Calculated properties

## SnPtTe4, 2D sheet
PBEsol results
work function: 4.73 eV

## PdNb2S6, 2D sheet, biaxial in-plane strain ε = +1%
rev-vdW-DF2 results
work function: 5.85 eV

## InGaSeTe2, 2D sheet
PBE results
remark: doubtful: the cell's symmetry or starting geometry may have kept it from a lower structure
work function: 5.02 eV

## SiTe2, 2D sheet
PBEsol results
work function: 4.81 eV

## GeSe2, 2D sheet, biaxial in-plane strain ε = +0.8%
revTPSS results
work function: 5.70 eV

## WSSe, sheet, on the lattice of PtSSe
r²SCAN results
remark: doubtful
work function: 5.04 eV

## TaSe2, sheet
WC results
work function: 4.78 eV

## TaSnS3Se, sheet, +1% biaxial strain in its plane
PBEsol results
work function: 5.39 eV

## Fe2SeTe, 2D sheet
r²SCAN results
remark: doubtful
work function: 5.36 eV

## Hf2TiSe6, 2D sheet
PBEsol results
work function: 5.28 eV

## TaS2, sheet
PBEsol results
work function: 5.97 eV

## ZrMoSe4, 2D sheet, in-plane uniaxial ε = +0.5%, ⊥ shortest lattice translation
PBE results
remark: doubtful: the cell may not be fully relaxed
work function: 5.61 eV

## Ta4SeP, 2D sheet
PBE results
remark: doubtful
work function: 3.78 eV

## MoReS4, 2D sheet
PBE results
work function: 4.50 eV

## NbS2, 2D sheet
PBE results
work function: 5.31 eV

## ZrSeTe, 2D sheet
r²SCAN results
remark: doubtful
work function: 4.92 eV